At the PET-OMat-S (machine-learned potential) level, rhombohedral thallium(I) hexafluorophosphate (R$\bar{3}$m) (+1.6% isotropic strain within the (0001) plane) shows a strain energy of 0.668 meV atom⁻¹ and a mean in-plane stress (negative in compression) of 0.399 GPa.
At the DFT (PBEsol) level, Ba3PtO4 (I4/mmm) shows a calculated E$_g$ (direct) of 1.718 eV.
According to DFT (PBEsol), monoclinic Ba-Zn-Cd-Sn compound Ba$_2$ZnCdSn$_2$ (C2/m) has a cell volume per atom of 31.7 Å³ per atom.
At the DFT (PBEsol) level, 2H delafossite copper(I) gallium oxide shows a polycrystalline transverse sound velocity of 3.144 km/s and a Debye temperature derived from elastic moduli of 473.2 K.